Compound	Space group	Case	Functional	Remark	Surface formation energy [J/m^2]
CoNiSi	Pnma, no. 62	(0 0 1) face, thickness t = 10.5 Å	DFT (LDA)	doubtful: it includes the strain energy of another functional's geometry	2.80
MgInBr3	Pnma	(010) surface, 3.9 Å film	r²SCAN+rVV10	doubtful: it includes the strain energy of another functional's geometry	0.19
PuSb	Fm-3m	(001) surface, 6.1 Å film	DFT-HSE06	doubtful: it includes the strain energy of another functional's geometry	0.03
YAlN2	Pna2_1, no. 33	(0 1 0) face, thickness t = 3.5 Å	DFT (LDA)	doubtful: it includes the strain energy of another functional's geometry	1.48
MnNi2Zn	I4/mmm, no. 139	(1 0 0) face, thickness t = 5.6 Å	DFT-PBEsol	-	2.19
VCu2	I4/mmm, no. 139	(1 0 1) face, thickness t = 9.8 Å	DFT-r2SCAN	-	2.26
Zr4TaN4	I4/m, no. 87	(0 0 1) face, thickness t = 6.9 Å	DFT-HSE06	doubtful: it includes the strain energy of another functional's geometry	1.71
Hg5Se3Te2	Imm2, no. 44	(1 0 0) face, thickness t = 8.9 Å	PET-OMAD-S+D3(BJ) (machine-learned potential)	doubtful: the cells may differ in a second way, such as a distortion that only some of them made, so their differences needn't come from the stated change	0.37